Calculated properties

Within r2SCAN with HSE06 band edges, Ni incorporated on the Hf sublattice in m-HfO₂ (remark: a charge may not be stable; this method missed its lab check) is found to have a lowest stable defect charge state of -4 e.